Simulation summary

## Ca3Au3Zn2 (space group Cmcm)
r2SCAN results
real part of the dielectric function at 633 nm: -12
imaginary part of the relative permittivity at 633 nm: 13